Simulation summary

Q: What does rVV10 give for triclinic H2InBr5 (P1, No. 1)?
A: The bulk modulus is 10 GPa.

Task: estimate the LDA result for Rb2TeBr3Cl3 (Cm).
Answer: cell volume per atom 29.8 Å³ per atom

Task: estimate the HSE06 result for monoclinic NaHS (P21/m, No. 11) (on the lattice of NaHSe) (remark: without LO-TO splitting).
Answer: highest Γ-point phonon frequency 2670 1/cm

Q: What does MS-PBEl give for orthorhombic HfMoGe2 (Imm2, No. 44)?
A: The cell volume per atom is 17.9 Å³ per atom.

Q: What does RPA@r2SCAN give for cubic BSbO4 (F-43m, No. 216)?
A: The E_f is -1.51 eV/atom.

Q: What does PBEsol+SOC give for orthorhombic VNi2 (Cmcm, No. 63)?
A: The net magnetization is 0.17 μ_B/atom.

Task: estimate the r2SCAN+D3(BJ)-ATM+SOC result for cubic Zr2MoAu (Fm-3m, No. 225) (+3% biaxial strain in the (001) plane).
Answer: cell volume per atom 19.4 Å³ per atom

Q: What does SevenNet-0+D3(BJ) (machine-learned potential) give for trigonal Tl3Ga3S3Te2Se (P31m, No. 157)?
A: The G_H is 5.93 GPa, the Young's modulus (Voigt–Reuss–Hill average) is 16.50 GPa, the single-crystal elastic constant C11 is 37.66 GPa, the single-crystal elastic constant C12 is 23.21 GPa, the single-crystal elastic constant C13 is 17.13 GPa and the single-crystal elastic constant C33 is 36.96 GPa.